With DFT (LDA), we obtain for RbTiSSe in No. 25 (cell parameters taken from KTiSSe) an average nearest-neighbor distance of 2.496 Å and a Rb-site bond length averaged over the 4 nearest neighbours of 3.069 Å.
With DFT (PBE), we obtain for AlB2P2As in No. 119 (remark: doubtful) an electron effective mass of 0.36 m₀.
Calculations on TaCo3 in No. 194 (at 5 GPa) with DFT (PBEsol) yield an electronic DOS g(EF) of 0.814 states/eV per atom and an enthalpy relative to the R-3m phase of 6.83 meV atom⁻¹.
Calculations on a 2D form of MoSSe with DFT (PBEsol) yield a CBM depth below vacuum of 4.00 eV.